crystal	space group	system	method	remark	result
TaTe4	P4/mcc	r2SCAN structure	r²SCAN with spin–orbit coupling + Boltzmann transport with a constant mean free path	the same calculation in r2SCAN missed its lab check; without dispersion, so weakly bound layers or chains may lie too far apart; so anisotropic that a polycrystal's value can lie far from the mean	low-field ordinary Hall constant at 295 K for a field applied along the a direction (positive if hole-like) -6.68 ×10⁻¹⁰ m³/C; ordinary Hall coefficient R0 in the low-field limit (T = 295 K, H ∥ c, negative for electrons) -30.4 ×10⁻¹⁰ m³/C; directionally averaged low-field Hall coefficient R0 at T = 295 K -14.6 ×10⁻¹⁰ m³/C
Nb4CoSi	P4/mcc	r2SCAN structure	LAK + Boltzmann transport with a constant relaxation time	the same calculation in r2SCAN missed its lab check on Hall coefficients for a constant mean free path; a component's sign depends on the scattering that is assumed	low-field ordinary Hall constant at 295 K for a field applied along the a direction (positive if hole-like) 1.92 ×10⁻¹⁰ m³/C; ordinary Hall coefficient R0 in the low-field limit (T = 295 K, H ∥ c, negative for electrons) 2.27 ×10⁻¹⁰ m³/C; directionally averaged low-field Hall coefficient R0 at T = 295 K 2.04 ×10⁻¹⁰ m³/C
SnMo6S8	R-3	r2SCAN structure	r²SCAN + Boltzmann transport with a constant relaxation time	this method missed its lab check on Hall coefficients for a constant mean free path; the mean Hall coefficient's sign depends on the scattering that is assumed	low-field ordinary Hall constant at 295 K for a field applied along the a direction (positive if hole-like) -4.82 ×10⁻¹⁰ m³/C; ordinary Hall coefficient R0 in the low-field limit (T = 295 K, H ∥ c, negative for electrons) -1.13 ×10⁻¹⁰ m³/C; directionally averaged low-field Hall coefficient R0 at T = 295 K -3.59 ×10⁻¹⁰ m³/C
CaPdIn4	Cmcm	r2SCAN structure, axes a < c < b	PBEsol + Boltzmann transport with a constant mean free path	the same calculation in r2SCAN missed its lab check	low-field ordinary Hall constant at 295 K for a field applied along the a direction (positive if hole-like) 1.55 ×10⁻¹⁰ m³/C; ordinary Hall effect (OHE) coefficient in a weak b-axis magnetic field at 295 K (negative for electrons) 0.675 ×10⁻¹⁰ m³/C; ordinary Hall coefficient R0 in the low-field limit (T = 295 K, H ∥ c, negative for electrons) 3.02 ×10⁻¹⁰ m³/C; directionally averaged low-field Hall coefficient R0 at T = 295 K 1.75 ×10⁻¹⁰ m³/C
ZrSiTe	P4/nmm	r2SCAN structure	r²SCAN + Boltzmann transport with a constant relaxation time	this method missed its lab check on Hall coefficients for a constant mean free path; without dispersion, so weakly bound layers or chains may lie too far apart; so anisotropic that a polycrystal's value can lie far from the mean	low-field ordinary Hall constant at 295 K for a field applied along the a direction (positive if hole-like) -6.00 ×10⁻¹⁰ m³/C; ordinary Hall coefficient R0 in the low-field limit (T = 295 K, H ∥ c, negative for electrons) 1.07 ×10⁻¹⁰ m³/C; directionally averaged low-field Hall coefficient R0 at T = 295 K -3.65 ×10⁻¹⁰ m³/C
Sr3Sn5	Cmcm	r2SCAN structure, axes b < a < c	LAK + Boltzmann transport with a constant mean free path	the same calculation in r2SCAN missed its lab check	low-field ordinary Hall constant at 295 K for a field applied along the a direction (positive if hole-like) 3.25 ×10⁻¹⁰ m³/C; ordinary Hall effect (OHE) coefficient in a weak b-axis magnetic field at 295 K (negative for electrons) 1.50 ×10⁻¹⁰ m³/C; ordinary Hall coefficient R0 in the low-field limit (T = 295 K, H ∥ c, negative for electrons) 0.172 ×10⁻¹⁰ m³/C; directionally averaged low-field Hall coefficient R0 at T = 295 K 1.64 ×10⁻¹⁰ m³/C
YNi4As2	P42/mnm	r2SCAN structure	HSE06 + Boltzmann transport with a constant relaxation time	the same calculation in r2SCAN missed its lab check on Hall coefficients for a constant mean free path; a component's sign depends on the scattering that is assumed	low-field ordinary Hall constant at 295 K for a field applied along the a direction (positive if hole-like) 3.19 ×10⁻¹⁰ m³/C; ordinary Hall coefficient R0 in the low-field limit (T = 295 K, H ∥ c, negative for electrons) 6.93 ×10⁻¹⁰ m³/C; directionally averaged low-field Hall coefficient R0 at T = 295 K 4.43 ×10⁻¹⁰ m³/C
La4MgIr	F-43m	r2SCAN structure	r²SCAN with spin–orbit coupling + Boltzmann transport with a constant mean free path	the same calculation in r2SCAN missed its lab check	ordinary Hall effect (OHE) coefficient at 295 K (weak field, negative for electrons) -4.83 ×10⁻¹⁰ m³/C
MgGa	I41/a	r2SCAN structure	LAK + Boltzmann transport with a constant relaxation time	the same calculation in r2SCAN missed its lab check on Hall coefficients for a constant mean free path	low-field ordinary Hall constant at 295 K for a field applied along the a direction (positive if hole-like) -0.014 ×10⁻¹⁰ m³/C; ordinary Hall coefficient R0 in the low-field limit (T = 295 K, H ∥ c, negative for electrons) 1.77 ×10⁻¹⁰ m³/C; directionally averaged low-field Hall coefficient R0 at T = 295 K 0.581 ×10⁻¹⁰ m³/C
SrIrGe3	I4mm	r2SCAN structure	LAK + Boltzmann transport with a constant relaxation time	the same calculation in r2SCAN missed its lab check on Hall coefficients for a constant mean free path; the mean Hall coefficient's sign depends on the scattering that is assumed	low-field ordinary Hall constant at 295 K for a field applied along the a direction (positive if hole-like) 1.96 ×10⁻¹⁰ m³/C; ordinary Hall coefficient R0 in the low-field limit (T = 295 K, H ∥ c, negative for electrons) 4.59 ×10⁻¹⁰ m³/C; directionally averaged low-field Hall coefficient R0 at T = 295 K 2.83 ×10⁻¹⁰ m³/C
Nb5GaSn2	I4/mcm	r2SCAN structure	LAK + Boltzmann transport with a constant relaxation time	the same calculation in r2SCAN missed its lab check on Hall coefficients for a constant mean free path	low-field ordinary Hall constant at 295 K for a field applied along the a direction (positive if hole-like) 3.06 ×10⁻¹⁰ m³/C; ordinary Hall coefficient R0 in the low-field limit (T = 295 K, H ∥ c, negative for electrons) -17.3 ×10⁻¹⁰ m³/C; directionally averaged low-field Hall coefficient R0 at T = 295 K -3.74 ×10⁻¹⁰ m³/C
BaRh2Ge2	I4/mmm	r2SCAN structure	PBEsol + Boltzmann transport with a constant mean free path	the same calculation in r2SCAN missed its lab check; the mean Hall coefficient's sign depends on the scattering that is assumed	low-field ordinary Hall constant at 295 K for a field applied along the a direction (positive if hole-like) 7.43 ×10⁻¹⁰ m³/C; ordinary Hall coefficient R0 in the low-field limit (T = 295 K, H ∥ c, negative for electrons) -18.1 ×10⁻¹⁰ m³/C; directionally averaged low-field Hall coefficient R0 at T = 295 K -1.06 ×10⁻¹⁰ m³/C
La3Pt3Bi4	I-43d	r2SCAN structure	HSE06 + Boltzmann transport with a constant mean free path	the same calculation in r2SCAN missed its lab check; without dispersion, so weakly bound layers or chains may lie too far apart	ordinary Hall effect (OHE) coefficient at 295 K (weak field, negative for electrons) -3.08 ×10⁻¹⁰ m³/C
Zr5Rh2In4	Pbam	r2SCAN structure, axes c < a < b	PBEsol + Boltzmann transport with a constant mean free path	the same calculation in r2SCAN missed its lab check; so anisotropic that a polycrystal's value can lie far from the mean	low-field ordinary Hall constant at 295 K for a field applied along the a direction (positive if hole-like) -12.6 ×10⁻¹⁰ m³/C; ordinary Hall effect (OHE) coefficient in a weak b-axis magnetic field at 295 K (negative for electrons) -7.19 ×10⁻¹⁰ m³/C; ordinary Hall coefficient R0 in the low-field limit (T = 295 K, H ∥ c, negative for electrons) -47.5 ×10⁻¹⁰ m³/C; directionally averaged low-field Hall coefficient R0 at T = 295 K -22.4 ×10⁻¹⁰ m³/C
Pb2Bi2Te5	P-3m1	r2SCAN structure	LAK + Boltzmann transport with a constant mean free path	the same calculation in r2SCAN missed its lab check; without dispersion, so weakly bound layers or chains may lie too far apart; its Fermi surface is small, so slight doping could change this greatly; it has a gap, or nearly one, in some functional, so may be no metal; so anisotropic that a polycrystal's value can lie far from the mean	low-field ordinary Hall constant at 295 K for a field applied along the a direction (positive if hole-like) 433 ×10⁻¹⁰ m³/C; ordinary Hall coefficient R0 in the low-field limit (T = 295 K, H ∥ c, negative for electrons) -46.9 ×10⁻¹⁰ m³/C; directionally averaged low-field Hall coefficient R0 at T = 295 K 273 ×10⁻¹⁰ m³/C
Nb5Sb4	I4/m	r2SCAN structure	LAK + Boltzmann transport with a constant mean free path	the same calculation in r2SCAN missed its lab check	low-field ordinary Hall constant at 295 K for a field applied along the a direction (positive if hole-like) -1.49 ×10⁻¹⁰ m³/C; ordinary Hall coefficient R0 in the low-field limit (T = 295 K, H ∥ c, negative for electrons) -14.3 ×10⁻¹⁰ m³/C; directionally averaged low-field Hall coefficient R0 at T = 295 K -5.76 ×10⁻¹⁰ m³/C